Nb4Re [I4/m] by DFT-r2SCAN → B$_{0}$ 207 GPa